Computed values

Task: estimate the r²SCAN result for W2GeSi3 (Cmmm).
Answer: electronic DOS in a window of about ±0.4 eV centered on the Fermi energy 0.121 states/eV per atom